Computed values

* HfRu, (110) slab, about 9 Å thick, with zirconium in place of the outermost hafnium: PBEsol mean nearest-neighbor separation 2.712 angstrom, vertical height h between the lowest and highest atoms 6.911 angstrom, nearest-neighbor distance between a substituted site and the rest of the film 2.781 angstrom